First-principles data

| Crystal | Space group | System | Method | Remark | Longitudinal electron mobility (parallel to stress, 300 K) [cm² V⁻¹ s⁻¹] | Directionally averaged hole mobility at 300 K [cm² V⁻¹ s⁻¹] | μ_h along the stress axis at 300 K [cm² V⁻¹ s⁻¹] | Average hole mobility perpendicular to the stress at 300 K [cm² V⁻¹ s⁻¹] |
|---|---|---|---|---|---|---|---|---|
| GaBP2 | P-4m2 | -1.6% uniaxial strain along [100] | PBEsol on HSE06 bands with spin–orbit coupling | doubtful | 1078 | 796.8 | 1527 | 431.8 |